Within r2SCAN ΔSCF on r2SCAN+rVV10 geometries, a C atom (in C8H13Pt; bonded to 3 H and C) of the adsorbed product of the step Pt(MeCp)Me3 → Pt(MeCp)Me2* + Me* on Ru(0001) surface with a 1/4 ML p(2×2) oxygen adlayer in hcp hollow sites (coverage 0.99 per nm²) (remark: not checked against measurements; the product may have lower forms) is found to have an initial-state part of the C 1s shift (relative to C bonded to 3 H and C in gaseous Pt(MeCp)Me3, after adding the adsorbate-free surface's work function) of 1.48 eV.

A Cl atom (in Cl2Sn; bonded to Sn) of reacted SnCl4 (split into Cl2Sn (on Ru) and 2 × Cl (on Al and Ru)) on bare RuAl(110) (coverage 1.00 per nm²) was studied in PBEsol ΔSCF on r2SCAN+rVV10 geometries (remark: its lab check passed, but had no case like this; other products may be lower; a charge-transfer final state, so the main line may lie higher), where its Cl 2p3/2 binding energy (referenced to the Fermi level, calibrated to one measured line) equals 198.07 eV.

An In atom (bonded to 5 O; 3.09 Å from the defect) at an O vacancy (charge 0; the missing O was bonded to 1 Ga and 2 Zn; nearest metals Ga at 1.5 Å, Zn at 1.7 Å, Zn at 2.8 Å, In at 3.1 Å and Ga at 3.6 Å) in a-InGaZnO4 (low density, 4.75 g/cc) was studied in HSE06 on r2SCAN geometries (remark: such values missed their lab check, which had only other elements; a learned potential made the glass), where its C_Q (e²qQ/h) of ¹¹⁵In equals -129 MHz.

Within r2SCAN meta-GGA, an O atom (bonded to 1 In and 3 Zn; 2.54 Å from the defect) at an O vacancy (charge +2; the missing O was bonded to 1 In and 3 Zn; nearest metals Zn at 2.0 Å, Zn at 2.3 Å, In at 2.4 Å, Zn at 2.6 Å and Zn at 3.3 Å) in amorphous 1:1:4 indium-gallium-zinc oxide (remark: not checked against measurements; a learned potential made the glass; without the cell's charged background, about 0.2 eV higher per unit of positive charge; with the core hole its sign may differ) is found to have an initial-state O 1s core-level binding energy shift relative to the O average in the defect-free film of 0.74 eV and a change in the atom's initial-state O 1s binding energy on introducing the defect of 0.80 eV.

The band of the O-C stretch of CH3 bonded to O (the 2nd highest in wavenumber of 3 such; one mode per cell) at the reacting site after the step O-H* + Hf(OMe)4 → O-Hf(OMe)3* + MeOH on α-cristobalite SiO2(101) with 4.9 single silanols per nm² (1.6 nm² cell) was studied in rev-vdW-DF2 (remark: not checked against measurements; the product may have lower forms), where its IR intensity per cell with the field normal to the surface equals 40 km/mol.

a three-Ga-backed N dangling-bond trap near the SiO<sub>2</sub>-on-GaN(1-100) interface (0.7 Å into the GaN from interface 2, total charge 0, reaction: N• + H2 → N-H + H) was studied in HSE06 + transition-state theory with a kT/h prefactor (remark: one path at one site in one model; not checked against measurements), where its decadic logarithm of the forward rate constant in 1/s, corrected for zero-point energy, at 125 °C equals 10.4, its decadic logarithm of the forward rate constant in 1/s, corrected for zero-point energy, at 400 °C equals 11.6, its log10 k_−1 (k_−1 in s⁻¹, reverse step, ZPE-corrected) at 125 °C equals 4.9 and its log10 k_−1 (k_−1 in s⁻¹, reverse step, ZPE-corrected) at 400 °C equals 8.4.

Within HISS, interstitial hydrogen in amorphous indium gallium zinc oxide (In:Ga:Zn = 2:1:2) (Fermi level at the conduction band minimum, against ½H2) (remark: a learned potential made the glass; the activation energy is too high, to judge by measurements) is found to have a σ over samples of min E_f + E_m (long-range), charge +1 of 0.16 eV.

Within r2SCAN+rVV10, a surface Hf atom (bonded to 6 O, and to Cl of the adsorbate; 1.4 Å below the adsorbate-free surface's top heavy atom) beside intact adsorbed TaCl5 on amorphous HfO2 surface with OH at an areal density of 6.7 nm⁻² (coverage 0.84 per nm²) (remark: one small patch, and a learned potential made the glass; a bond of the surface opens) is found to have a shortest Hf–O bond length of 2.02 Å, a longest Hf-O bond distance of 2.27 Å and a Hf(surface)-Cl(adsorbate) bond distance of 2.66 Å.